* monoclinic GaGeSi2 [Cm]: HSE density of electronic states g(E) within roughly 0.2 eV on either side of the Fermi level 0.172 states/eV per atom, VRH shear modulus G 43.73 GPa, E_VRH 105.1 GPa, Poisson's ratio (Hill) 0.201, aggregate compressional wave velocity VP 5.214 km s⁻¹, polycrystalline transverse sound velocity 3.188 km s⁻¹
* monoclinic Al4O8Si [C2/m]: HSEsol theoretical band-gap energy 6.5 eV; vs observed: Al4O8Si (mullite, Pbam): band gap = 7.7 eV (single crystal, electron energy loss)
* tetragonal Al2InN4Y [I-4], +1.5% biaxial strain in the (001) plane: r²SCAN strain-induced change in total energy 2.064 meV atom⁻¹, average in-plane stress (tensile positive) 1.631 GPa
* tetragonal Au2CoS4Sn [I-42m]: PET-OMat-S (machine-learned potential) lowest q = 0 optical phonon frequency ν_opt (minus sign if imaginary) -25.69 cm^-1